Computed values

1. Si2PN [P2/m]: MS-B86bl median energy of the optical transitions 4.590 eV
2. SrPbCa2Zn2S6 [Amm2]: DFT (r2SCAN) median energy of the optical transitions 5.797 eV
3. GaAlInN3 [Cc]: hybrid DFT (HSE06) median energy of the optical transitions 8.344 eV
4. PtSbAs [P213]: hybrid DFT (HSE06) median energy of the optical transitions 2.596 eV
5. Sn2MgO3 [Pmn21]: DFT (r2SCAN) median energy of the optical transitions 4.332 eV
6. Cu2TiF6 [P-31m]: DFT (r2SCAN) median energy of the optical transitions 1.222 eV
7. BaSrGeS4 [P21/m]: DFT (PBEsol) median energy of the optical transitions 6.114 eV
8. Cd2Ta2O7 (cadmium pyrotantalate) [C2/m]: hybrid DFT (HSE06) median energy of the optical transitions 9.746 eV
9. Sr3Al3Si2NbO14 [P321]: hybrid DFT (HSE06) median energy of the optical transitions 12.25 eV
10. NaAgAlBS4 [C2]: DSH median energy of the optical transitions 8.109 eV
11. SiC2N4 [Pn-3m]: DFT (PBEsol) median energy of the optical transitions 5.958 eV
12. ordered OsSi0.25Ge0.75 [R3]: GW (G0W0@PBEsol) median energy of the optical transitions 3.376 eV
13. Ga5AlN5As [P3], In_Ga defect (site 3 of 3), 20% In doping: DFT-LDA median energy of the optical transitions 5.631 eV
14. CdO [Pm-3n]: DFT (PBEsol) median energy of the optical transitions 2.244 eV
15. Sc4C3 [I-43d]: DFT (r2SCAN) median energy of the optical transitions 3.068 eV
16. Cs2CdTiO4 [I-4]: BEEF-vdW median energy of the optical transitions 7.405 eV